Simulation summary

r2SCAN run on magnesium zinc oxide MgZnO2 (Pmc21), phosphorus-for-oxygen substitution (PO), ordered alloy, Wyckoff position 2a, neighbors: 2 Mg + 2 Zn, mean distance 1.98 Å (remark: this charge state isn't settled) finished: distance between P and its nearest neighbor O in the +1 charge state = 1.81 Å, phosphorus displacement from the lattice site in the +1 charge state = 0.53 Å